| crystal | case | functional | remark | result |
|---|---|---|---|---|
| aqueous Si(SiH3)(OH)2-H + NH2O⁻ reaction (Si-H cleavage, Si cluster model) | 3 additional explicit water molecules, 1 M etchant, associative mechanism | LC-ωPBE-D3(BJ)/SMD//B3LYP-D4 | this method missed its lab check | Gibbs energy of the reactant complex relative to the separated reactants (25 °C) -24.5 kJ/mol; Gibbs energy of the first transition state relative to the separated reactants (Si-O forms and H transfer, 25 °C) 7.3 kJ/mol; Gibbs energy of the first intermediate relative to the separated reactants (adduct, 25 °C) -5.0 kJ/mol; Gibbs energy of the second transition state relative to the separated reactants (Si-H breaks, 25 °C) 46.8 kJ/mol; Gibbs energy of the second intermediate relative to the separated reactants (with the bond broken and a new group on the center, 25 °C) 12.2 kJ/mol; Gibbs energy of the third transition state relative to the separated reactants (H transfer, 25 °C) 19.9 kJ/mol |
| NH3-promoted aqueous Ge-Ge hydrolysis in germanium modeled as the GeH2(OH)-GeH3 cluster | 3 additional explicit water molecules, 1 M etchant, associative mechanism | ωB97M-V/SMD//B3LYP-D4 | this method missed its lab check | Gibbs energy of the reactant complex relative to the separated reactants (25 °C) 22.2 kJ/mol; Gibbs energy of the first intermediate relative to the separated reactants (adduct, 25 °C) 57.1 kJ/mol; Gibbs energy of the second transition state relative to the separated reactants (Ge-Ge breaks, 25 °C) 103.2 kJ/mol; Gibbs energy of the second intermediate relative to the separated reactants (with the bond broken and a new group on the center, 25 °C) 89.9 kJ/mol; Gibbs energy of the third transition state relative to the separated reactants (H transfer, 25 °C) 116.9 kJ/mol; Gibbs energy of the product complex relative to the separated reactants (25 °C) 14.8 kJ/mol |
| HF-mediated Sn–O bond scission in the SnO model cluster Sn(OH)-OSnOH in water | 3 additional explicit water molecules, 1 M etchant, pathway in which the metal first binds the incoming group | ωB97M-V/SMD//B3LYP-D4 | this method missed its lab check; includes the metal's uptake of water; the metal may hold too few waters; forms with a further bridge, which can be much lower, were left out | Gibbs energy of the reactant complex relative to the separated reactants (25 °C) -86.6 kJ/mol; Gibbs energy of the first transition state relative to the separated reactants (Sn-F forms, 25 °C) -75.8 kJ/mol; Gibbs energy of the intermediate relative to the separated reactants (with the bond whole and a new group other than water on the metal, 25 °C) -114.1 kJ/mol; Gibbs energy of the product complex relative to the separated reactants (25 °C) -86.1 kJ/mol |
| Ge-O bond rupture in the SiGe-oxide model cluster Ge(OH)3-OSiH3 by the F⁻ anion in aqueous media | with 1 more explicit water and 1 M etchant, adduct-forming associative path | r²SCAN-D4/SMD//B3LYP-D4 | this method missed its lab check; with so few waters the separated reactants lie too high, so the etchant seems too reactive | Gibbs energy of the reactant complex relative to the separated reactants (25 °C) -21.3 kJ/mol; Gibbs energy of the first transition state relative to the separated reactants (Ge-F forms, 25 °C) -13.8 kJ/mol; Gibbs energy of the intermediate relative to the separated reactants (adduct, 25 °C) -44.6 kJ/mol; Gibbs energy of the second transition state relative to the separated reactants (Ge-O breaks, 25 °C) 8.4 kJ/mol; Gibbs energy of the product complex relative to the separated reactants (25 °C) -33.0 kJ/mol |
| Ge–Ge bond breaking in GeH(GeH3)2–GeH3 by hydrolysis under acid (H3O⁺) in aqueous medium, a molecular model of germanium | extra explicit H2O: 3, etchant: 1 mol/L, mechanism: dissociative | ωB97M-V/SMD//B3LYP-D4 | this method missed its lab check | Gibbs energy of the reactant complex relative to the separated reactants (25 °C) 32.1 kJ/mol; Gibbs energy of the first transition state relative to the separated reactants (Ge-Ge breaks and H transfer, 25 °C) 193.0 kJ/mol; Gibbs energy of the intermediate relative to the separated reactants (with the bond broken and nothing in its place, 25 °C) 135.0 kJ/mol; Gibbs energy of the product complex relative to the separated reactants (25 °C) 48.6 kJ/mol |
| H3PO4-mediated In–O bond scission in the In2O3 model cluster In(OH)F(H2O)-OIn(OH)2(H2O) in water | 3 additional explicit water molecules, 1 M etchant, pathway in which the metal first binds the incoming group | PBE0-D3(BJ)/SMD//B3LYP-D4 | this method missed its lab check; includes the metal's uptake of water; the metal may hold too few waters; forms with a further bridge, which can be much lower, were left out | Gibbs energy of the reactant complex relative to the separated reactants (25 °C) -93.4 kJ/mol; Gibbs energy of the first transition state relative to the separated reactants (In-O forms, 25 °C) -74.2 kJ/mol |
| H3PO4-mediated Si–O bond scission in aqueous SiF3-OGa(OH)2(H2O) (a molecular model of gallium silicate) | 3 additional explicit water molecules, 1 M etchant, associative mechanism | PBE0-D3(BJ)/SMD//B3LYP-D4 | this method missed its lab check; includes the metal's uptake of water; the metal may hold too few waters; forms with a further bridge, which can be much lower, were left out | Gibbs energy of the reactant complex relative to the separated reactants (25 °C) -19.3 kJ/mol; Gibbs energy of the first transition state relative to the separated reactants (Si-O forms, 25 °C) 2.2 kJ/mol; Gibbs energy of the first intermediate relative to the separated reactants (adduct, 25 °C) -9.8 kJ/mol; Gibbs energy of the second transition state relative to the separated reactants (2 H transfers, 25 °C) 8.2 kJ/mol; Gibbs energy of the second intermediate relative to the separated reactants (adduct, 25 °C) -3.9 kJ/mol; Gibbs energy of the third transition state relative to the separated reactants (Si-O forms, 25 °C) 9.5 kJ/mol |
| HF-mediated Si–O bond scission in the SiO2 model cluster Si(OH)F2-OSiH3 in water | 2 additional explicit water molecules, 1 M etchant, associative mechanism | ωB97M-V/SMD//B3LYP-D4 | this method missed its lab check | Gibbs energy of the reactant complex relative to the separated reactants (25 °C) 19.7 kJ/mol; Gibbs energy of the first transition state relative to the separated reactants (Si-F forms and H transfer, 25 °C) 35.4 kJ/mol; Gibbs energy of the first intermediate relative to the separated reactants (adduct, 25 °C) 17.8 kJ/mol; Gibbs energy of the second intermediate relative to the separated reactants (adduct, 25 °C) 26.5 kJ/mol; Gibbs energy of the third transition state relative to the separated reactants (Si-O breaks, 25 °C) 31.8 kJ/mol; Gibbs energy of the product complex relative to the separated reactants (25 °C) 28.5 kJ/mol |
| acidic Ge–Si hydrolysis (cluster: GeH(SiH3)(OH)-SiH3, model for: SiGe, etchant: aq. H3O⁺) | 1 M etchant, +3 explicit H2O, direct reaction, no adduct formed | r²SCAN-D4/SMD//B3LYP-D4 | this method missed its lab check; probably too high, as the hydronium must stay beside the bond | Gibbs energy of the reactant complex relative to the separated reactants (25 °C) 20.2 kJ/mol; Gibbs energy of the product complex relative to the separated reactants (25 °C) 10.2 kJ/mol |
| splitting of Si(OH)3–CH3 (a cluster mimicking low-k organosilica) at the Si–C bond by HF2⁻ under aqueous conditions | 4 additional explicit water molecules, 1 M etchant, associative mechanism | r²SCAN-D4/SMD//B3LYP-D4 | this method missed its lab check | Gibbs energy of the reactant complex relative to the separated reactants (25 °C) 2.7 kJ/mol; Gibbs energy of the first transition state relative to the separated reactants (Si-F forms, 25 °C) 61.3 kJ/mol; Gibbs energy of the intermediate relative to the separated reactants (adduct, 25 °C) 44.0 kJ/mol; Gibbs energy of the second transition state relative to the separated reactants (Si-C breaks and H transfer, 25 °C) 138.7 kJ/mol; Gibbs energy of the product complex relative to the separated reactants (25 °C) -104.8 kJ/mol |
| aqueous oxidation of the Ge-Ge bond of GeH3-GeH3 (a cluster model of germanium) by H2O2 with F⁻ | +3 explicit H2O, [preassociated etchant] = 1 M, one-step oxidation | r²SCAN-D4/SMD//B3LYP-D4 | this method missed its lab check | Gibbs energy of the reactant complex relative to the separated reactants (25 °C) 22.7 kJ/mol; Gibbs energy of the transition state relative to the separated reactants (2 Ge-O bonds form, Ge-Ge breaks, O-O breaks and H transfer, 25 °C) 125.7 kJ/mol; Gibbs energy of the product complex relative to the separated reactants (25 °C) -318.4 kJ/mol |
| the aqueous cleavage of the Si-N bond of Si(NH2)3-NH2 (a cluster model of silicon nitride) by OH⁻ | 2 further explicit waters, etchant at 1 mol/L, associative path | LC-ωPBE-D3(BJ)/SMD//B3LYP-D4 | this method missed its lab check | Gibbs energy of the reactant complex relative to the separated reactants (25 °C) 27.8 kJ/mol; Gibbs energy of the first transition state relative to the separated reactants (Si-O forms and H transfer, 25 °C) 79.0 kJ/mol; Gibbs energy of the first intermediate relative to the separated reactants (adduct, 25 °C) 46.2 kJ/mol; Gibbs energy of the second intermediate relative to the separated reactants (adduct, 25 °C) 29.5 kJ/mol; Gibbs energy of the third transition state relative to the separated reactants (Si-N breaks, 25 °C) 38.6 kJ/mol; Gibbs energy of the product complex relative to the separated reactants (25 °C) -24.5 kJ/mol |